Within DFT (r2SCAN), cubic Cd2HfZrO6 [Fm-3m, no. 225] is found to have a formation energy from the elements of -2.41 eV atom⁻¹.
Within DFT (PBE), hexagonal Si3Sb4 [P63/m, no. 176] is found to have a formation energy from the elements of 0.37 eV atom⁻¹.
Within SevenNet-l3i5 (machine-learned potential), tetragonal ordered Zr0.25Ti0.75Se2 [P-4m2, no. 115] is found to have a formation energy from the elements of -1.00 eV atom⁻¹.
Within DFT (PBEsol), monoclinic HfVN2F2 [Pm, no. 6] is found to have a formation energy from the elements of -1.99 eV atom⁻¹.
RuCoPdSi6 [P3m1] was studied in DFT (PBE), where its formation energy from the elements equals -0.32 eV atom⁻¹.
monoclinic Pt5Te4 [P21/c, no. 14] was studied in PET-OMAD-S (machine-learned potential), where its formation energy from the elements equals -0.23 eV atom⁻¹.
Within SevenNet-0 (machine-learned potential), tetragonal bilayer calcium ruthenate [I4/mmm, no. 139] is found to have a formation energy from the elements of -1.93 eV atom⁻¹.
Within DFT-LDA, tetragonal CoPt6Si [P4/mmm, no. 123] is found to have a formation energy from the elements of -0.17 eV atom⁻¹.
Within SevenNet-0+D3(BJ) (machine-learned potential), tetragonal Ca2PbSnF8 [P4mm, no. 99] is found to have a formation energy from the elements of -2.99 eV atom⁻¹.
Within DFT-LDA, monoclinic W2NbCN2 [Pm, no. 6] (remark: doubtful: it includes the strain energy of another functional's geometry) is found to have a formation energy from the elements of -0.66 eV atom⁻¹.
Within DFT (PBE), hexagonal LiHgSi12 [P6/mmm, no. 191] is found to have a formation energy from the elements of 0.50 eV atom⁻¹.
Within DFT (r2SCAN), rhombohedral Hf3Zr3AlSn [R-3, no. 148] is found to have a formation energy from the elements of -0.26 eV atom⁻¹.
orthorhombic Hf3SnO8 [Immm, no. 71] was studied in MACE-MPA-0 (machine-learned potential), where its formation energy from the elements equals -3.22 eV atom⁻¹.
rocksalt germanium carbide was studied in PBE+D3(BJ), where its formation energy from the elements equals 1.14 eV atom⁻¹.
PbHf2W2S6 [P4/mmm] was studied in DFT (PBEsol), where its formation energy from the elements equals -0.71 eV atom⁻¹.
trigonal ordered Hg0.25Zn0.75Te [P3m1, no. 156] was studied in DFT (PBEsol), where its formation energy from the elements equals -0.31 eV atom⁻¹.
trigonal Sc2Ge2Se5 [P-3m1, no. 164] was studied in revTPSS (remark: doubtful: it includes the strain energy of another functional's geometry), where its formation energy from the elements equals -1.05 eV atom⁻¹.
tetragonal PbMgS2 [I4/mcm, no. 140] was studied in PET-OMAD-S (machine-learned potential), where its formation energy from the elements equals -0.86 eV atom⁻¹.
rhombohedral ZrSn3S8 [R-3m, no. 166] was studied in PW91, where its formation energy from the elements equals -0.69 eV atom⁻¹.
tetragonal Pb3HfTi2O9 [P4/mmm, no. 123] was studied in DFT (PBEsol), where its formation energy from the elements equals -2.43 eV atom⁻¹.
tetragonal LuVCd [I4mm, no. 107] was studied in DFT (r2SCAN) (remark: not the ground state; doubtful: it includes the strain energy of another functional's geometry), where its formation energy from the elements equals 0.04 eV atom⁻¹.
trigonal WGe2SiO8 [P3, no. 143] was studied in DFT (PBE) (remark: doubtful: it includes the strain energy of another functional's geometry), where its formation energy from the elements equals -1.85 eV atom⁻¹.
Within DFT (PBEsol), orthorhombic Sr2SnZrO6 [Pmm2, no. 25] is found to have a formation energy from the elements of -2.85 eV atom⁻¹.
orthorhombic CaPbSn2O6 [Amm2, no. 38] was studied in MACE-MPA-0 (machine-learned potential), where its formation energy from the elements equals -1.90 eV atom⁻¹.